* Pnma CaSnO3(010) on Fm-3m HoN(100): r²SCAN+rVV10 with HSE06 band edges (remark: 4f levels left out) valence offset (film less substrate) -2.16 eV, conduction offset (film less substrate) 1.22 eV
* MnPd(101) (P4/mmm) contact to Mg2PN3(100) (Cmc21): r²SCAN+rVV10 with HSE06 band edges (remark: this method failed a lab check: a barrier's change between two metals on one substrate) electron barrier 3.29 eV, hole barrier 1.86 eV